monoclinic TaPtTe5 [P21/m, monoclinic], Vac_Ta (q = 0) defect, 28-atom supercell, referenced to the pure elements by DFT-r2SCAN (remark: doubtful: it includes the strain energy of another functional's geometry) -> E_f 3.2 eV